DFT results

PET-MAD-S 1.6 (machine-learned potential) run on Tl₂W₉Si₁₆ (space group #1), closely spaced dopants finished: pair interaction energy E_int (negative values indicate attraction) = -0.437 eV